SnGe (space group P3m1), neutral Sn vacancy (site 1 of 3), 24-atom cell | DFT-PBEsol | DOS within ~0.4 eV of E$_F$: 0.260 states/eV per atom
ordered Ge$_{0.75}$Si$_{0.25}$ (space group #115), Ga substituting for Si, 1 out of 16 | DFT-PBEsol | unit-cell edge length a: 3.964 angstrom | unit-cell edge length c: 5.612 angstrom | avg. dopant–NN distance (4 neighbors): 2.426 angstrom | relative change in volume per atom: 0.242 %
Sn$_2$MgGe$_3$O$_6$, 2D sheet | hybrid DFT (HSE06) (remark: doubtful) | ionization potential (IP): 6.0 eV
YTaCl8 (space group P2) | PET-OMat-S+D3(BJ) (machine-learned potential) | volume per atom: 28 Å^3/atom